DFT results

formula; space group; system; functional; surface energy [J/m2]
LaZrPd2Sb2; P-3m1; (10-10) surface, 7.9 Å film; PET-OMat-S (machine-learned potential); 1.04
(100)-oriented Sr₆InAl surface; I4/mmm; 11.4 Å film; r2SCAN; 0.45
LaAgSeTe; R-3m; (11-20) surface, 11.8 Å film; HSE06; 0.42
Nb8Fe; Fmmm; (001) surface, 13.6 Å film; MEAM (force field); 2.27